Computed values

We ran HISS on near-interface oxygen vacancy in a-Al2O3/a-InGaZn4O7 (layer: amorphous InGaZn4O7, distance from interface 2: 2.6 Å, bonded atoms: 3 In) (remark: one site in one model; the glass itself may hold the carrier; not converged with the cell's size; a lower structure may be missing; the same calculation in HSE06 missed its lab check) and found that its transition level above valence band of amorphous InGaZn4O7 (+2/0) is 3.05 eV.
When interstitial O near the interface of amorphous HfO2 on amorphous InGaZn4O7 (2.8 Å into the amorphous InGaZn4O7 from interface 1, bonded to 1 In + 1 O + 1 Zn at charge +1, bonded to 1 Ga + 3 Zn at charge -2) is calculated with r²SCAN (remark: one site in one model; the glass itself may hold the carrier; the same calculation in HSE06 missed its lab check), the transition level above valence band of amorphous InGaZn4O7 (+1/0) is 0.14 eV.